Calculated properties

Formula; Case; Functional; Remark; Smallest projectile–Cl internuclear distance during the collision [Å]; Smallest projectile–Ge internuclear distance during the collision [Å]; Smallest projectile–Si internuclear distance during the collision [Å]; max. recoil KE of any Si slab atom [eV]; max. recoil KE of any Ge slab atom [eV]; max. recoil KE of any Cl slab atom [eV]
Si0.5Ge0.5(100)-(2×1):Cl surface with one Cl bonded to each dimer atom; one impact of a neutral 35 eV Ar atom, normal incidence, aimed 0.1 Å from the middle of the widest gap between the top atoms, path passing 1.85 Å from Ge 1.2 Å below the top and 0.23 Å from Ge 2.5 Å below the top, slab at 0 K; r²SCAN molecular dynamics; one trajectory, not a mean; 2.64; 1.46; 3.20; 1.05; 20.50; 0.16